DFT results

crystal & space group & system & theory & remark & result \\
\hline
Al$_{2}$Br$_{6}$Pr$_{3}$Tb$_{3}$(100) surface & Fmmm, No. 69 & - & RPBE & - & H adsorption energy (RPBE) -0.15 eV \\
MnSnAs2 & I-42d & (101) surface & RPBE & - & H adsorption energy (RPBE) -0.11 eV; ΔE$_{ads}$(OH) at the RPBE level -0.36 eV; H adsorption energy minus OH adsorption energy (RPBE) 0.25 eV \\
CoMoNi$_{2}$(001) surface & Pmmn, No. 59 & slab: large & RPBE & - & H adsorption energy (RPBE) -0.45 eV; N adsorption energy (RPBE) -0.56 eV; difference in energy of adsorption (H minus N) at the GGA-RPBE level 0.12 eV \\
half-Heusler AsHfIr(111) surface & F$\bar{4}$3m, No. 216 & - & RPBE & - & H adsorption energy (RPBE) -0.51 eV; ΔE$_{ads}$(NH$_{2}$) at the RPBE level -0.98 eV; H adsorption energy minus NH$_{2}$ adsorption energy (RPBE) 0.47 eV \\
CrTe$_{3}$V$_{2}$(11$\bar{2}$0) surface & P6$_{3}$/mcm, No. 193 & - & RPBE & - & H adsorption energy (RPBE) -0.23 eV \\
C$_{4}$Hf$_{5}$N(10$\bar{1}$10) surface & R$\bar{3}$m, No. 166 & slab: large & RPBE & - & H adsorption energy (RPBE) -0.30 eV \\
Co$_{12}$Ni$_{9}$Te$_{4}$(001) surface & P4mm, No. 99 & - & RPBE & - & H adsorption energy (RPBE) 0.09 eV; O adsorption energy (RPBE) 2.56 eV; difference in energy of adsorption (H minus O) at the GGA-RPBE level -2.46 eV \\
KMo$_{10}$S$_{26}$Ti$_{3}$(10$\bar{1}$0) surface & P6$_{3}$/m, No. 176 & - & RPBE & - & H adsorption energy (RPBE) -0.89 eV; ΔE$_{ads}$(OH) at the RPBE level -1.68 eV; H adsorption energy minus OH adsorption energy (RPBE) 0.79 eV \\
MnN$_{2}$Ti(001) surface & P4/nmm, No. 129 & slab: large & RPBE & - & H adsorption energy (RPBE) 0.07 eV; ΔE$_{ads}$(OH) at the RPBE level 0.29 eV; H adsorption energy minus OH adsorption energy (RPBE) -0.22 eV \\
FeCoSi2 & P21 & (100) surface, slab: large & RPBE & - & H adsorption energy (RPBE) -0.15 eV; Cl adsorption energy (RPBE) -0.66 eV; difference in energy of adsorption (H minus Cl) at the GGA-RPBE level 0.51 eV \\
Au$_{2}$Na$_{3}$PtSn$_{3}$ & P$\bar{6}$2m, No. 189 & slab: large & RPBE & relaxed again to a volume 8% larger than its try's & H adsorption energy (RPBE) 0.12 eV; ΔE$_{ads}$(CH$_{3}$) at the RPBE level 0.98 eV; H adsorption energy minus CH$_{3}$ adsorption energy (RPBE) -0.86 eV \\
ordered Ru$_{2}$ZnSn$_{0.5}$Ge$_{0.5}$(112) surface & P4/mmm, No. 123 & - & RPBE & - & H adsorption energy (RPBE) -0.57 eV; ΔE$_{ads}$(OH) at the RPBE level 0.09 eV; H adsorption energy minus OH adsorption energy (RPBE) -0.66 eV \\
Ag$_{2}$As$_{6}$In$_{8}$SbTe$_{3}$(010) surface & C2, No. 5 & slab: large & RPBE & - & H adsorption energy (RPBE) 0.04 eV; Cl adsorption energy (RPBE) -0.37 eV; difference in energy of adsorption (H minus Cl) at the GGA-RPBE level 0.41 eV \\
AsPdSb(100) surface & P2$_{1}$3, No. 198 & - & RPBE & - & H adsorption energy (RPBE) 0.23 eV; S adsorption energy (RPBE) 0.32 eV; difference in energy of adsorption (H minus S) at the GGA-RPBE level -0.09 eV \\
AlB$_{4}$Co$_{4}$(001) surface & Immm, No. 71 & - & RPBE & - & H adsorption energy (RPBE) -0.15 eV; S adsorption energy (RPBE) -1.89 eV; difference in energy of adsorption (H minus S) at the GGA-RPBE level 1.74 eV \\
Ga$_{8}$Pd$_{3}$Sm$_{3}$(001) surface & Immm, No. 71 & - & RPBE & - & H adsorption energy (RPBE) -0.14 eV \\
Cd$_{2}$Pd$_{5}$Th(114) surface & P4/mmm, No. 123 & - & RPBE & - & H adsorption energy (RPBE) -0.43 eV \\
RuSi(011) surface & Pnma, No. 62 & slab: large & RPBE & - & H adsorption energy (RPBE) -0.28 eV \\
Cu$_{47}$Ge$_{6}$Pd(001) surface & P1, No. 1 & - & RPBE & - & H adsorption energy (RPBE) 0.39 eV; ΔE$_{ads}$(CO) at the RPBE level -0.45 eV; H adsorption energy minus CO adsorption energy (RPBE) 0.84 eV \\
CuMg$_{2}$ & I4/mcm, No. 140 & slab: large & RPBE & - & H adsorption energy (RPBE) -0.14 eV \\
Ni$_{7}$Sb$_{2}$Ta$_{3}$(001) surface & P$\bar{4}$m2, No. 115 & - & RPBE & - & H adsorption energy (RPBE) -0.06 eV; S adsorption energy (RPBE) 0.62 eV; difference in energy of adsorption (H minus S) at the GGA-RPBE level -0.68 eV \\
AlBMo MAB phase(010) surface & Cmcm, No. 63 & slab: large & RPBE & - & H adsorption energy (RPBE) -0.61 eV \\
Ti8Ta4Sn5C8 & P-6m2 & (0001) surface, slab: large & RPBE & - & H adsorption energy (RPBE) 0.30 eV \\
B$_{4}$CoFe$_{3}$(111) surface & Pmm2, No. 25 & slab: large & RPBE & - & H adsorption energy (RPBE) -0.25 eV; N adsorption energy (RPBE) -0.16 eV; difference in energy of adsorption (H minus N) at the GGA-RPBE level -0.09 eV \\